Simulation summary

We ran PBEsol on Ir1 Rh1 Ru1 Ta1 (space group Pmmm) and found that its electrical resistivity at 300 K is 10 μΩ-cm.

We ran PBEsol on TiAuAl2 (space group P4/mmm) and found that its electrical resistivity at 300 K is 13 μΩ-cm.

When Al1 Cd1 Y4 Zn2 (space group R-3m) is calculated with PBEsol, the electrical resistivity at 300 K is 64 μΩ-cm.

We ran PBEsol on SrIr2B2 (space group Fddd) and found that its electrical resistivity at 300 K is 34 μΩ-cm.

We ran r²SCAN on Al1 Si1 Ta4 (space group I422) and found that its electrical resistivity at 300 K is 43 μΩ-cm.

When Mo1 Rh6 Ta1 (space group P-6m2) is calculated with r²SCAN, the electrical resistivity at 300 K is 15 μΩ-cm.

When MgPd5Se (space group P4/mmm) (on the lattice of MgPd5Te) is calculated with r²SCAN, the electrical resistivity at 300 K is 33 μΩ-cm.

When Al1 Mo3 Ta1 W3 (space group R3) is calculated with PBEsol, the electrical resistivity at 300 K is 46 μΩ-cm.

When Ag1 La1 (space group Pm-3m) (at the lattice parameters of LaIn) is calculated with PBEsol, the electrical resistivity at 300 K is 41 μΩ-cm. Measurements on unstrained Ag1 La1 (cubic, Pm-3m) find a resistivity of 40 μΩ cm (298 K, approximate value).

When C1 P1 Sb2 Zr4 (space group P-3m1) is calculated with r²SCAN, the electrical resistivity at 300 K is 61 μΩ-cm.

When WRu2Ag (space group Cmcm) is calculated with r²SCAN, the electrical resistivity at 300 K is 74 μΩ-cm.

When IrRh3 (space group Cmmm) is calculated with r²SCAN, the electrical resistivity at 300 K is 6 μΩ-cm.